{"formula": "orthorhombic NiSi (001)/hexagonal TiSe (10-10)", "xc": "r²SCAN+rVV10", "work of separation (WoS) [J/m2]": 1.64, "minimum distance across the interface d_min [Å]": 2.39, "contact potential difference Φ(film) − Φ(substrate) [eV]": 0.626}
{"formula": "fcc Au (111)/orthorhombic GdAlO3 (110)", "xc": "r²SCAN+rVV10", "minimum distance across the interface d_min [Å]": 2.36, "interface dipole [eV]": 1.13}
{"formula": "tetragonal Mo5Si3 (110)/orthorhombic Ag2BaSnS4 (001)", "xc": "r²SCAN+rVV10", "minimum distance across the interface d_min [Å]": 2.33, "interface dipole [eV]": -0.0564}
{"formula": "tetragonal TaP (001)/SnSe (010) [Cmcm]", "xc": "r²SCAN+rVV10 with HSE06 band edges", "remark": "this method failed a lab check: a barrier's change between two metals on one substrate", "n-SBH [eV]": -0.363, "p-SBH [eV]": 0.852}
{"formula": "Fm-3m ScSb(100) on Pnma Sb2Se3(101), fit 2", "xc": "r²SCAN+rVV10", "remark": "this method failed a lab check: work of separation", "work of separation (WoS) [J/m2]": 0.789}
{"formula": "monoclinic KYC2O6", "sg": "C2/c", "xc": "HSE06", "calculated VBM–CBM gap [eV]": 6.19}
{"formula": "tetragonal Mo5Si3 (101)/tetragonal FePt (101)", "xc": "r²SCAN+rVV10", "work of separation (WoS) [J/m2]": 4.03, "minimum distance across the interface d_min [Å]": 2.41, "contact potential difference Φ(film) − Φ(substrate) [eV]": -0.158}
{"formula": "trigonal Pr2O2S (0001)/hexagonal MoTe2 (0001)", "xc": "r²SCAN+rVV10 with HSE06 band edges", "remark": "4f levels left out", "valence band offset of the film with respect to the substrate [eV]": -0.505, "conduction band offset of the film with respect to the substrate [eV]": 2.16}
{"formula": "trigonal La2O3 (0001)/orthorhombic GeSe (100), fit 2", "xc": "r²SCAN+rVV10 with HSE06 band edges", "valence band offset of the film with respect to the substrate [eV]": -2.58, "conduction band offset of the film with respect to the substrate [eV]": 1.36}
{"formula": "P63/mmc Cd(0001) on Pnma SrCaGe(100)", "xc": "r²SCAN+rVV10", "minimum distance across the interface d_min [Å]": 2.89, "interface dipole [eV]": 2.04}
{"formula": "rhombohedral Al2O3 (0001)/rhombohedral MoS2 (0001)", "xc": "r²SCAN+rVV10", "work of separation (WoS) [J/m2]": 0.433, "minimum distance across the interface d_min [Å]": 2.78, "interface dipole [eV]": 0.664}
{"formula": "rhombohedral RbLaSe2 (0001)/trigonal Pr2O3 (0001)", "xc": "r²SCAN+rVV10", "work of separation (WoS) [J/m2]": 0.178, "minimum distance across the interface d_min [Å]": 3.01, "interface dipole [eV]": -0.220}
{"formula": "P4/mbm V3B2(100) on P-6m2 InSe(0001)", "xc": "r²SCAN+rVV10", "remark": "this method failed a lab check: work of separation", "work of separation (WoS) [J/m2]": 1.78}
{"formula": "Zn on InAlP2(001)", "xc": "r²SCAN with HSE06 band edges", "remark": "this method failed a lab check: a barrier's change between two contacts on one III–V crystal; this method failed a lab check: a barrier's change between two nitrides or other such compounds on Si or Ge", "n-SBH [eV]": 1.16, "p-SBH [eV]": 1.07}
{"formula": "hexagonal VB2 (10-12)/cubic HfO2 (110)", "xc": "r²SCAN+rVV10 with HSE06 band edges", "remark": "this method failed a lab check: a barrier's change between two metals on one substrate", "n-SBH [eV]": 1.66, "p-SBH [eV]": 3.78}
{"formula": "Ca(OH)2 on SiH", "xc": "HSE06 with r²SCAN's spin-orbit shift", "calculated energy gap of the bottom layer [eV]": 2.91, "calculated energy gap of the top layer [eV]": 5.13}